Within DFT-r2SCAN, amorphous Si43Y30Al27 oxynitride with 40% N (remark: a learned potential made the glass) is found to have a formation energy of -2.452 eV atom⁻¹.